Ca2MgCu6 in P-3m1
functional: r2SCAN meta-GGA
volume: 17.2 Å³/atom

TaNiPd6 in I4/mmm
functional: r2SCAN meta-GGA
volume: 14.6 Å³/atom

MnFeAl4 in P4/mmm
functional: r2SCAN meta-GGA
volume: 13.3 Å³/atom

CsDy(SeO₄)₂ in P3̄
functional: r2SCAN meta-GGA
volume: 19.2 Å³/atom